Simulation summary

Within HSE06, ordered Al0.5In0.5GaS2Se [P1] is found to have a calculated bandgap energy of 1.7 eV.
Pb2 S3 Zn1 [C2/m] was studied in HSE06, where its calculated bandgap energy equals 1.2 eV.
Au2 Cd3 [R-3m] was studied in HSE06, where its calculated bandgap energy equals 0.0 eV.
Within SOGGA, S1 Sb1 Sc1 [P4/nmm] is found to have a calculated bandgap energy of 0.0 eV.
Within HSE12s, Si2 Sn1 [I41/amd] is found to have a calculated bandgap energy of 0.6 eV.
Within HISS, Au2 Cu1 Fr1 Se2 [C2/m] is found to have a calculated bandgap energy of 2.3 eV.
Experimentally, unstrained NiTi (martensite, P21/m) has a band gap of 0 eV (metallic, no gap). Within AM05, B19′ NiTi (+3.6% shear strain between [100] and [010]) is found to have a calculated bandgap energy of 0.0 eV.
Within PBEsol, Ba2ScTiO6 [Fm-3m] (on the lattice of Ba2ScSnO6) is found to have a calculated bandgap energy of 0.0 eV.